DFT results

DFT-HSE06 predicts that tetragonal Nb₃B₂ (space group P4/mbm) (remark: without LO-TO splitting) has a highest phonon wavenumber at q = 0 (without LO–TO splitting) of 663 cm-1.
AM05 gives orthorhombic Rb₂AuAs (space group Cmcm) (remark: without LO-TO splitting) a highest phonon wavenumber at q = 0 (without LO–TO splitting) of 206 cm-1.